DFT results

r2SCAN+rVV10 and r2SCAN run on ZnIn2Se2S2 (P1) finished: largest longitudinal e = 0.32 C/m², largest longitudinal d = 5.5 pC/N, largest shear d = 9.8 pC/N, size of hydrostatic d = 0.3 pC/N, largest longitudinal g = 63.6 mV m/N, largest thickness coupling k2 = 1.5 %
r²SCAN run on triclinic La4Bi2O9 (#1) finished: largest longitudinal e = 1.47 C/m², largest longitudinal d = 36.3 pC/N, largest shear d = 63.6 pC/N, size of hydrostatic d = 16.6 pC/N, largest longitudinal g = 182 mV m/N, largest thickness coupling k2 = 15.5 %
r²SCAN run on monoclinic Ba2Ga2SiO7 (#4) finished: largest longitudinal e = 0.12 C/m², largest longitudinal d = 1.5 pC/N, largest shear d = 3.8 pC/N, size of hydrostatic d = 0.2 pC/N, largest longitudinal g = 19.7 mV m/N, largest thickness coupling k2 = 0.1 %
r²SCAN run on cubic Na2MoO3(SeO3) (#198) finished: largest longitudinal e = 0.37 C/m², largest longitudinal d = 6.0 pC/N, largest shear d = 10.3 pC/N, size of hydrostatic d = 0.0 pC/N, largest longitudinal g = 73.9 mV m/N, largest thickness coupling k2 = 1.9 %
r²SCAN run on orthorhombic SrB4S7 (#31) finished: largest longitudinal e = 0.19 C/m², largest longitudinal d = 1.2 pC/N, largest shear d = 1.1 pC/N, size of hydrostatic d = 0.7 pC/N, largest longitudinal g = 12.3 mV m/N, largest thickness coupling k2 = 0.2 %
r²SCAN run on Cu6TaNbSe8 (F-43m) finished: largest longitudinal e = 0.13 C/m², largest longitudinal d = 3.2 pC/N, largest shear d = 5.6 pC/N, size of hydrostatic d = 0.0 pC/N, largest longitudinal g = 51.1 mV m/N, largest thickness coupling k2 = 0.4 %
r2SCAN and HSE06 run on monoclinic Co(IO3)2 (#4) finished: largest longitudinal e = 1.30 C/m², largest longitudinal d = 46.4 pC/N, largest shear d = 37.4 pC/N, size of hydrostatic d = 39.2 pC/N, largest longitudinal g = 465 mV m/N, largest thickness coupling k2 = 43.1 %
r2SCAN+U and HSE06 run on tetragonal CrZrNbO6 (#102) finished: largest longitudinal e = 0.62 C/m², largest longitudinal d = 2.0 pC/N, largest shear d = 3.9 pC/N, size of hydrostatic d = 2.4 pC/N, largest longitudinal g = 6.9 mV m/N, largest thickness coupling k2 = 0.4 %
r²SCAN run on chalcopyrite CuBSe2 (I-42d) finished: largest longitudinal e = 0.12 C/m², largest longitudinal d = 0.8 pC/N, largest shear d = 3.3 pC/N, size of hydrostatic d = 0.0 pC/N, largest longitudinal g = 9.6 mV m/N, largest thickness coupling k2 = 0.1 %
r²SCAN run on CaGe4O9 (C2) finished: largest longitudinal e = 1.25 C/m², largest longitudinal d = 12.0 pC/N, largest shear d = 25.4 pC/N, size of hydrostatic d = 5.9 pC/N, largest longitudinal g = 102 mV m/N, largest thickness coupling k2 = 8.2 %
r²SCAN run on tetragonal Zn2SiSe4 (#121) finished: largest longitudinal e = 0.08 C/m², largest longitudinal d = 1.3 pC/N, largest shear d = 3.9 pC/N, size of hydrostatic d = 0.0 pC/N, largest longitudinal g = 15.9 mV m/N, largest thickness coupling k2 = 0.1 %
r²SCAN run on tetragonal Ag5AuF8 (#82) finished: largest longitudinal e = 0.20 C/m², largest longitudinal d = 15.3 pC/N, largest shear d = 36.0 pC/N, size of hydrostatic d = 0.0 pC/N, largest longitudinal g = 162 mV m/N, largest thickness coupling k2 = 0.8 %
r2SCAN+rVV10 and r2SCAN run on triclinic ZnInAlTe3Se (#1) finished: largest longitudinal e = 0.16 C/m², largest longitudinal d = 3.0 pC/N, largest shear d = 6.0 pC/N, size of hydrostatic d = 0.3 pC/N, largest longitudinal g = 31.1 mV m/N, largest thickness coupling k2 = 0.4 %
r²SCAN run on rhombohedral Ba3Dy4O9 (#155) finished: largest longitudinal e = 0.04 C/m², largest longitudinal d = 0.2 pC/N, largest shear d = 4.5 pC/N, size of hydrostatic d = 0.0 pC/N, largest longitudinal g = 1.0 mV m/N, largest thickness coupling k2 = 0.0 %
r²SCAN run on 51R-SiC (R3m) finished: largest longitudinal e = 0.11 C/m², largest longitudinal d = 0.2 pC/N, largest shear d = 0.2 pC/N, size of hydrostatic d = 0.1 pC/N, largest longitudinal g = 2.2 mV m/N, largest thickness coupling k2 = 0.0 %
r2SCAN+rVV10 and r2SCAN run on In2SbP (I-42d) finished: largest longitudinal e = 0.09 C/m², largest longitudinal d = 1.2 pC/N, largest shear d = 2.6 pC/N, size of hydrostatic d = 0.0 pC/N, largest longitudinal g = 8.8 mV m/N, largest thickness coupling k2 = 0.1 %